Simulation summary

ordered Rb0.5K0.5Cl in P4/mmm, no. 123, substitutional strontium on the potassium site, 1 out of 8 | LDA | substitution energy 0.92 eV
Li2CdSnS4 in Pmn21, As substituting for S (site 2 of 3), 1 in 16 | PBE | substitution energy 2.17 eV
germanium nitride (Ge3N4) in I-43d, no. 220, substitutional carbon on the nitrogen site, 1 out of 16 | PBEsol | substitution energy 2.46 eV
ordered Mo0.875W0.125 in Im-3m, no. 229, substitutional gold on the tungsten site, 1 out of 4 | PBE (remark: doubtful: it includes the strain energy of another functional's geometry) | substitution energy 1.32 eV
vanadium aluminum carbide MAX phase, substitutional mercury on the aluminum site, 1 out of 8 | PET-OMAD-S (machine-learned potential) | substitution energy 0.94 eV
Cu2O3Sr in Pmmn, no. 59, substitutional lanthanum on the strontium site, 1 out of 8 | PET-OMAD-S (machine-learned potential) | substitution energy -0.01 eV
SnGe in R-3m, Ta substituting for Sn, 1 in 14 | optB88-vdW (remark: doubtful: it includes the strain energy of another functional's geometry) | substitution energy 2.96 eV
ordered W0.5Mo0.5Se2 in P-6m2, no. 187, substitutional tantalum on the tungsten site, 1 out of 4 | LDA (remark: doubtful: it includes the strain energy of another functional's geometry) | substitution energy -0.60 eV
ordered Sn0.5Si2Ge1.5C in Cm, no. 8, substitutional antimony on the germanium site (site 3 of 3), 1 out of 9 | r2SCAN | substitution energy 1.00 eV
zinc-blende ZnS in F-43m, P substituting for S, 1 in 16 | SevenNet-0 (machine-learned potential) | substitution energy 1.67 eV
Al8Cu3Ru in C222, no. 21, substitutional zinc on the copper site (site 2 of 3), 1 out of 9 | SevenNet-l3i5 (machine-learned potential) | substitution energy 0.81 eV
BaSrZrGeO6 in F-43m, K substituting for Ba, 1 in 4 | r2SCAN | substitution energy 4.56 eV
Ge11Si in P3m1, no. 156, substitutional antimony on the silicon site, 1 out of 4 | PBE (remark: doubtful) | substitution energy 0.39 eV
ordered GeS0.5Te0.5 in Cm, no. 8, substitutional aluminum on the germanium site (site 1 of 2), 1 out of 18 | PBEsol (remark: doubtful) | substitution energy -0.49 eV
Al2H3O9P3 in P63/m, no. 176, substitutional chlorine on the oxygen site (2-fold site), 1 out of 18 | PBE+D3 (remark: doubtful: it includes the strain energy of another functional's geometry) | substitution energy 4.44 eV
ordered MgZnSi0.5Ge0.5S4 in C2/m, no. 12, substitutional aluminum on the zinc site, 1 out of 4 | PET-MAD-S 1.6 (machine-learned potential) | substitution energy -1.54 eV